First-principles data

## TaBa$_3$LiO$_6$ (R-3c, #167)
hybrid DFT (HSE06) results
calculated band-gap energy: 4.86 eV

## AlLiRb$_2$F$_6$ (R-3m, #166)
DFT (r2SCAN) results
volume: 13.5 Å3/atom